Calculated properties

* BaSm2PdO5 [P4/mbm], (101) surface: r2SCAN (remark: 4f levels left out) valence band maximum below the vacuum level 4.14 eV
* (11-20)-oriented Hg1 S1 Se1 Zn1 surface [P3m1]: r²SCAN+rVV10 valence band maximum below the vacuum level 5.82 eV